DFT results

r2SCAN gives the (10-11) surface of Mg3RuO6 (space group R-3) (remark: on the MgO side of (10−11), nearest to O) an activation barrier Ea for H2(ads) dissociation calculated with the r2SCAN functional of 0.17 eV, a dissociative adsorption barrier of gas-phase H2 (r2SCAN) of 0.05 eV and a r2SCAN transition-state energy for H2 dissociation of 0.05 eV.